Calculated properties

alpha-quartz SiO₂ (P3₂21), P–O complex (P(Si)–Oᵢ), spin-polarized, total moment 1 μB at charge state 0 and 0 μB at charge state -1, not the lowest-energy structure but a metastable one at charge state 0 / DD-r2SCAN (remark: such barriers missed their lab check, and real ones can be far lower) / Marcus capture barrier (electron capture at charge 0): 1.44 eV / Marcus capture barrier (hole capture at charge -1): 0.60 eV
alpha-Al₂O₃, Ca–Hf complex (Ca(Al)–Hf(Al)), charge +1, spin 1/2, about C1 symmetry, nucleus: Al with 6 O at 1.80 to 2.01 Å, 1.97 Å from the atom with the most spin / HSE / quadrupole coupling eQVzz/h of ²⁷Al: 4.71 MHz / field-gradient asymmetry η: 0.43 / net spin on the atom (in its Voronoi cell): -0.007 electrons / net s spin on the atom (in its PAW sphere): -0.002 electrons / net p spin on the atom (in its PAW sphere): -0.003 electrons / net d spin on the atom (in its PAW sphere): -0.002 electrons
CH₃C(O)₂CHC(C)O(a) → CH₃C(O)₂CHCO(a) + C(a) on the iridium (100) surface / harmonic transition-state theory on RPBE//rev-vdW-DF2 / log10 of the forward rate constant in s⁻¹ (200 °C): 3.2 / log10 of the forward rate constant in s⁻¹ (300 °C): 5.1 / log10 of the forward rate constant in s⁻¹ (400 °C): 6.4 / log10 of the backward rate constant in s⁻¹ (300 °C, per site at unit coverages): 1.6
AlClI₂(ads) → AlClI(ads) + I(ads) on Al/Cu-terminated θ-CuAl₂(101) / RPBE//rev-vdW-DF2 / activation barrier from the adsorbed reactant: 0.02 eV / energy of the transition state relative to the gas-phase reactant: -0.90 eV
TiN(111) with a complete NH monolayer at the would-be N positions, F atom (in F4S, which has no bond to the surface; bonded to S; one of 2 alike) of reacted SF6 (split into F4S (with no bond to the surface) and 2 × F (on Ti)), adsorbate coverage of 1.08 per nm² / r2SCAN+rVV10 (remark: an idealized termination; other products may be lower) / bond length F-S: 1.57 Å / height above the adsorbate-free surface's top heavy atom: 4.9 Å
TaC (Fm-3m), in shear on (111) along [11-2], other stresses relaxed / r²SCAN / volume change (at 1.4% shear strain): 0.0 % / volume change (at 3.5% shear strain): 0.1 % / volume change (at 7% shear strain): 0.4 % / volume change (at 10.5% shear strain): 0.9 %
the aqueous oxidation of the Ga-P bond of Ga(OH)2(H2O)-PH2 (a cluster model of GaP) by H2O2, no further explicit waters, etchant at 1 mol/L, multistep oxidation / r2SCAN-D4/SMD//B3LYP-D4 (remark: this method missed its lab check; includes the metal's uptake of water; the metal may hold too few waters) / Gibbs energy of the reactant complex relative to the separated reactants (25 °C): 0.5 kJ/mol / Gibbs energy of the first transition state relative to the separated reactants (Ga-O forms, Ga-O breaks and H transfer, 25 °C): 48.6 kJ/mol / Gibbs energy of the first intermediate relative to the separated reactants (with the bond whole and a new group other than water on the metal, 25 °C): 1.3 kJ/mol / Gibbs energy of the second transition state relative to the separated reactants (3 H transfers, 25 °C): 66.6 kJ/mol / Gibbs energy of the second intermediate relative to the separated reactants (with the bond whole and a new group other than water on the metal, 25 °C): 14.4 kJ/mol / Gibbs energy of the third transition state relative to the separated reactants (P-O forms, Ga-P breaks, O-O breaks and H transfer, 25 °C): 40.2 kJ/mol
C-doped m-ZrO₂ (P21/c), 3.12% of anion sites substituted, with 3.12% compensating O vacancies, unstrained Zr₃₂C₂O₆₀ supercell / HSE06 on r2SCAN+rVV10 geometries (remark: not checked against measurements) / theoretical band gap (counting any defect levels): 3.42 eV